Q: What does r2SCAN+U give for Rb2NaPuOF5 [I4mm]?
A: The other spins edge below the valence band top is 1.29 eV and the other spins edge above the conduction band bottom is 1.32 eV.

Task: estimate the r2SCAN result for Na4UHf3S8 [R-3m].
Answer: states at the Fermi level 0.24 per eV per atom